Calculated properties

AgZrS₂ (#166) by r2SCAN meta-GGA => density 5.59 g/cm³, energy above competing phases 230 meV/atom, cohesive energy 4.72 eV/atom, states at Fermi level 0.52 per eV per atom
NaGdZn6V16O48 (P1) by r2SCAN meta-GGA => density 4.40 g/cm³, energy above competing phases 19 meV/atom, cohesive energy 5.55 eV/atom
ordered Rb₀.₅Na₀.₅TaO₃ (#123) by r2SCAN meta-GGA => density 7.42 g/cm³, energy above competing phases 24 meV/atom, cohesive energy 6.33 eV/atom
ordered Cu₃PSe₂.₅S₁.₅ (#6) by r2SCAN meta-GGA => density 5.07 g/cm³, energy above competing phases 0 meV/atom, cohesive energy 3.50 eV/atom
La₂AuSb₄ (#115) by r2SCAN meta-GGA => density 7.79 g/cm³, energy above competing phases 24 meV/atom, cohesive energy 4.01 eV/atom, states at Fermi level 0.43 per eV per atom
Ta3WOs5Ir3Zn4 (R3m) by r2SCAN meta-GGA => density 17.76 g/cm³, cohesive energy 6.56 eV/atom, states at Fermi level 0.06 per eV per atom
SrO (#128) by r2SCAN meta-GGA => density 4.75 g/cm³, energy above competing phases 106 meV/atom, cohesive energy 5.19 eV/atom; vs experiment: SrO (Fm-3m): cohesive energy = 240 kcal/mol; SrO (rock-salt, Fm-3m): density = 5.1 g/cm³
fluorite-type PbO₂ by r2SCAN meta-GGA => density 10.56 g/cm³, cohesive energy 3.68 eV/atom, states at Fermi level 0.127 per eV per atom; vs experiment: PbO2 (P42/mnm): cohesive energy = 3.34 eV per atom (heats of formation); PbO2 (plattnerite (tetragonal), P42/mnm): density = 9.4 g/cm³
Ag₆BiO₈(CO₃) (#160) by r²SCAN+rVV10 => density 7.05 g/cm³, energy above competing phases 138 meV/atom, cohesive energy 3.61 eV/atom, states at Fermi level 0.45 per eV per atom
Y₆In₂O (#225) by r2SCAN meta-GGA => density 5.67 g/cm³, energy above competing phases 58 meV/atom, cohesive energy 4.59 eV/atom, states at Fermi level 0.69 per eV per atom
AgPtO3 (Cmcm) by r²SCANh => density 9.96 g/cm³, energy above competing phases 90 meV/atom
Ba8La4Cu3O6N6 (Immm) by r2SCAN meta-GGA => density 6.27 g/cm³, energy above competing phases 31 meV/atom, cohesive energy 5.07 eV/atom, states at Fermi level 0.13 per eV per atom
MnP-type PdSi (#62) by r2SCAN meta-GGA => density 7.56 g/cm³, energy above competing phases 3 meV/atom, cohesive energy 4.89 eV/atom, states at Fermi level 0.25 per eV per atom; vs experiment: density = 7.76 g/cm³ (MnP type)
Hf₃Zr₂Hg₂C₂N₂ (#166) by DFT (PBEsol) => density 12.13 g/cm³, energy above competing phases 12 meV/atom, states at Fermi level 0.21 per eV per atom
PdGeTe₃ (#166) by r²SCAN+rVV10 => density 7.21 g/cm³, energy above competing phases 8 meV/atom, cohesive energy 3.43 eV/atom, states at Fermi level 0.60 per eV per atom
WPt2 (Immm) by r2SCAN meta-GGA => density 20.95 g/cm³, energy above competing phases -75 meV/atom, cohesive energy 6.79 eV/atom, states at Fermi level 0.55 per eV per atom
La2RuSi3 (P6/mmm) by r2SCAN meta-GGA => density 5.91 g/cm³, energy above competing phases 64 meV/atom, cohesive energy 5.49 eV/atom, states at Fermi level 0.58 per eV per atom
Cs₂VSe₃ (#12) by r²SCAN+rVV10 => density 4.20 g/cm³, energy above competing phases 14 meV/atom, cohesive energy 3.72 eV/atom
Mn2CoAlC (P4/mmm) by r2SCAN meta-GGA => density 5.91 g/cm³, energy above competing phases 138 meV/atom, cohesive energy 4.60 eV/atom, states at Fermi level 0.55 per eV per atom
AuV₂O₆ (#2) by r²SCAN+U => density 4.92 g/cm³
Cs₂Cd₂O₃ (#14) by r2SCAN meta-GGA => density 6.17 g/cm³, energy above competing phases 16 meV/atom, cohesive energy 2.95 eV/atom
LaCl₂F (#87) by r²SCAN+rVV10 => density 3.90 g/cm³, cohesive energy 5.35 eV/atom
ordered Cs₀.₅Na₀.₅Sn₀.₂₅Si₂.₇₅As₂.₅P₀.₅ (#6) by r2SCAN meta-GGA => density 3.29 g/cm³, energy above competing phases 23 meV/atom, cohesive energy 3.64 eV/atom
Pd₃CuIn₄ (#229) by r²SCAN+rVV10 => density 10.27 g/cm³, energy above competing phases 73 meV/atom, cohesive energy 3.91 eV/atom, states at Fermi level 0.25 per eV per atom
AgCuCdInS₄ (#82) by r2SCAN meta-GGA => density 4.83 g/cm³, energy above competing phases 56 meV/atom, cohesive energy 3.26 eV/atom, states at Fermi level 0.62 per eV per atom
Hf₅Te₃ (#193) by r2SCAN meta-GGA => density 12.19 g/cm³, energy above competing phases 359 meV/atom, cohesive energy 5.12 eV/atom, states at Fermi level 0.49 per eV per atom
NiZr2Te4 (P-1) by r2SCAN meta-GGA => density 6.01 g/cm³, energy above competing phases 4 meV/atom, cohesive energy 4.50 eV/atom, states at Fermi level 0.09 per eV per atom
Mg₂Ni₃P (#166) by r2SCAN meta-GGA => density 5.62 g/cm³, energy above competing phases -42 meV/atom, cohesive energy 3.94 eV/atom, states at Fermi level 0.52 per eV per atom
Ti₅Nb₃B₈C₄ (#160), nonmagnetic calculation by r2SCAN meta-GGA => density 5.71 g/cm³, cohesive energy 7.07 eV/atom, states at Fermi level 0.225 per eV per atom
Tl₂Mg₂S₃ (#166) by DFT (PBEsol) => density 5.81 g/cm³, energy above competing phases 28 meV/atom
Hf₂Mn₄Si₅ (#72) by r2SCAN meta-GGA => density 7.79 g/cm³, energy above competing phases -4 meV/atom, cohesive energy 5.01 eV/atom, states at Fermi level 0.31 per eV per atom
Ti₂Mo₂SiB₆ (#65) by DFT (PBEsol) => density 6.17 g/cm³, energy above competing phases 56 meV/atom, states at Fermi level 0.18 per eV per atom